Crystal; Space group; System; Theory; Remark; Result
Pd3Pb; Pm-3m; -; v2-sregTM; -; "electronic DOS in a window of about ±0.2 eV centered on the Fermi energy 0.357 states/eV per atom; Fermi-surface average of vF 2.210 10⁵ m/s"
TaCoAg; Cmcm; -; r2SCAN; -; electronic DOS in a window of about ±0.2 eV centered on the Fermi energy 0.582 states/eV per atom
PdNiIn2Bi; P3m1; (10-10) biaxial strain, ε = +2.25%; rSCAN; -; electronic DOS in a window of about ±0.2 eV centered on the Fermi energy 0.462 states/eV per atom
CoIr3Ge2; P-6m2; at 4 GPa; v2-sregTM; -; electronic DOS in a window of about ±0.2 eV centered on the Fermi energy 0.593 states/eV per atom
BaRh2Sn; P63/mmc; -; OFR2; -; electronic DOS in a window of about ±0.2 eV centered on the Fermi energy 0.697 states/eV per atom
FeCo7; P-6m2; -; SCAN+rVV10; -; "electronic DOS in a window of about ±0.2 eV centered on the Fermi energy 0.876 states/eV per atom; spin polarization around the Fermi energy -72.20 %; maximum spin magnetic moment on a single atom 2.762 μB"
WRuCu; I4mm; +2% biaxial strain in the (110) plane, other dimensions held; PBEsol; -; "electronic DOS in a window of about ±0.2 eV centered on the Fermi energy 0.980 states/eV per atom; Fermi-surface average of vF 2.048 10⁵ m/s; ΔE vs. the undeformed cell 20.08 meV atom⁻¹; ⟨σ∥⟩ (tension positive) 11.37 GPa"
Ga2SeTe2; R3m; using the Sb2SeTe2 cell parameters; rev-vdW-DF2; doubtful: a control may not isolate what it is meant to, or may not be quite as described; electronic DOS in a window of about ±0.2 eV centered on the Fermi energy 0.442 states/eV per atom
Re7Fe; Fm-3m; -; PBEsol; -; "electronic DOS in a window of about ±0.2 eV centered on the Fermi energy 0.886 states/eV per atom; spin polarization around the Fermi energy -13.91 %; modulus of rigidity (Hill average) 183.7 GPa; Young's modulus (Voigt–Reuss–Hill average) 473.2 GPa; C11 548.0 GPa; C12 283.7 GPa"
Sr2Pd3CuBi4; P-4m2; -; HSE06; -; electronic DOS in a window of about ±0.2 eV centered on the Fermi energy 0.389 states/eV per atom
A15 Cr3Pt; -; -; PBEsol; -; electronic DOS in a window of about ±0.2 eV centered on the Fermi energy 1.390 states/eV per atom
In4NAs2Sb; R3m; -; PBEsol; -; electronic DOS in a window of about ±0.2 eV centered on the Fermi energy 0.109 states/eV per atom